Calculated properties

Task: estimate the PBEsol result for orthorhombic La₂OS₂ (space group #72).
Answer: lowest q = 0 optical phonon frequency ν_opt (minus sign if imaginary) 89.77 cm-1